Computed values

DFT-PBEsol run on CrTi4Zr2N7 (I4/mmm), Mn atom occupying a Ti lattice site (site 1 of 2), 12.5% Mn doping (remark: not the ground state) finished: density of states within about 0.4 eV of the Fermi level = 0.415 states/eV per atom, spin polarisation near the Fermi level = -3.58 %, net spin moment of the cell = 7.252 μB, largest spin moment on one atom = 2.749 μB
DFT-PBEsol run on Ag4Mg7Ca3 (C2/m) finished: density of states within about 0.4 eV of the Fermi level = 0.531 states/eV per atom
HISS run on CaBa3 (Fm-3m), neutral Ca vacancy, supercell of 32 atoms finished: density of states within about 0.4 eV of the Fermi level = 1.316 states/eV per atom
DFT-r2SCAN run on Al7Ga7O12F2 (P-1), near configuration finished: density of states within about 0.4 eV of the Fermi level = 0.091 states/eV per atom
r²SCAN+SOC run on CsCl-type InRh, Ta atom occupying a Rh lattice site, on 1 of 16 sublattice sites finished: density of states within about 0.4 eV of the Fermi level = 0.501 states/eV per atom
DFT-PBEsol run on Ta3Nb5N8 (P3m1) finished: density of states within about 0.4 eV of the Fermi level = 0.130 states/eV per atom
optB88-vdW run on tantalum diboride (TaB2) (P-3m1), Al atom occupying a Ta lattice site, on 1 of 18 sublattice sites finished: density of states within about 0.4 eV of the Fermi level = 0.317 states/eV per atom
MS1 run on GaInMg4Rh6 (I4/mmm) finished: density of states within about 0.4 eV of the Fermi level = 0.396 states/eV per atom
optPBE-vdW run on Ag3PdHf2 (P4mm), neutral Hf vacancy (next to 9 Ag and 1 Pd), supercell of 24 atoms finished: density of states within about 0.4 eV of the Fermi level = 0.478 states/eV per atom
DFT-r2SCAN run on Sn2TaZrS8 (P2/m), neutral S vacancy (site 1 of 4), supercell of 24 atoms finished: density of states within about 0.4 eV of the Fermi level = 0.243 states/eV per atom
r²SCAN+D3(BJ) run on W3TaS3Se5 (P1), Bi atom occupying a W lattice site (next to 1 S and 5 Se), on 1 of 6 sublattice sites finished: density of states within about 0.4 eV of the Fermi level = 0.409 states/eV per atom
DFT-PBEsol run on Mo4Nb3Ta (Pmmm) finished: density of states within about 0.4 eV of the Fermi level = 0.689 states/eV per atom
DFT-r2SCAN run on SrNi2Al9 (P6/mmm) finished: density of states within about 0.4 eV of the Fermi level = 0.325 states/eV per atom
DFT (LDA) run on Ni2Cu2PdSc (Imm2) finished: density of states within about 0.4 eV of the Fermi level = 0.819 states/eV per atom
vdW-DF-C09 run on LiSc2Ni (P4/mmm) finished: density of states within about 0.4 eV of the Fermi level = 0.870 states/eV per atom
r²SCAN+D3(BJ) run on W3TaS8 (Imm2), P atom occupying a S lattice site (site 4 of 4), on 1 of 16 sublattice sites finished: density of states within about 0.4 eV of the Fermi level = 0.248 states/eV per atom
HISS run on NiRu5 (R32), Co atom occupying a Ni lattice site, on 1 of 4 sublattice sites finished: density of states within about 0.4 eV of the Fermi level = 0.657 states/eV per atom
DFT-PBEsol run on W2Nb3TaHf2Si4 (Pm) finished: density of states within about 0.4 eV of the Fermi level = 0.647 states/eV per atom, shear modulus (Hill average) = 109.1 GPa, Young's modulus (Hill average) = 278.7 GPa, highest zone-centre vibration of the computed cell = 424.6 cm⁻¹, energy of mixing from HfTa2WSi2 and HfNb2WSi2 in the Fmm2 structure = -0.700 meV/atom, Poisson's ratio (Hill average) = 0.278
DFT-r2SCAN run on SrCaZn2Sn2 (P3m1), Sc substituting for Sr, 1 in 4 finished: density of states within about 0.4 eV of the Fermi level = 0.258 states/eV per atom
DFT-PBEsol run on ZnAg2AsS4 (I-4), neutral Zn vacancy, supercell of 32 atoms finished: density of states within about 0.4 eV of the Fermi level = 0.283 states/eV per atom
optB88-vdW run on PdPt3Sr2Si4 (P-4m2), neutral Sr on the Pt site (4-fold site), supercell of 30 atoms finished: density of states within about 0.4 eV of the Fermi level = 0.439 states/eV per atom
DFT-r2SCAN run on Sn4CuCo (P4/mmm), Ni atom occupying a Cu lattice site, on 1 of 4 sublattice sites finished: density of states within about 0.4 eV of the Fermi level = 0.408 states/eV per atom
r²SCAN+D3(BJ)-ATM+SOC run on RhCaGe2 (C2/m) finished: density of states within about 0.4 eV of the Fermi level = 0.472 states/eV per atom
DFT (LDA) run on FeRh2S4 (I41/amd), Cr substituting for Fe, 1 in 4 (remark: doubtful: the run may have ended in a false, metastable or unconverged electronic or spin state) finished: density of states within about 0.4 eV of the Fermi level = 0.719 states/eV per atom, spin polarisation near the Fermi level = -3.04 %, net spin moment of the cell = 0.941 μB, largest spin moment on one atom = 0.293 μB